BiSb$_3$SeTe$_5$ (Cm), two-dimensional structure, 2-layer | r²SCAN+D3(BJ) | calculated electronic band gap 0.59 eV
cadmium mercury telluride (Cd$_2$HgTe$_3$), slab cut parallel to the (100) plane, ~14 Å thick ({11-20} of the parent hexagonal lattice) | HSE06 | calculated electronic band gap 1.77 eV
cubic BaFeO3 (Pm-3m) | LDA | calculated electronic band gap 0.00 eV
tin mercury selenide (Sn$_5$HgSe$_6$) (C2/m), (010) surface plane, d$_{slab}$ = 12.5 Å | HSE06 (remark: doubtful) | calculated electronic band gap 0.81 eV
Ca2CoTeO6 (P21/c), (010) surface, 5.6 Å film | HSE06 | calculated electronic band gap 1.32 eV
Ni4Zn (R-3m), (10-11) surface, 8.6 Å film | HSE06 | calculated electronic band gap 0.00 eV
CrIr (Cmmm) | BEEF-vdW | calculated electronic band gap 0.00 eV
intermetallic Mn$_2$CoFe$_3$ (P$\bar{3}$m1) | r²SCAN-L | calculated electronic band gap 0.00 eV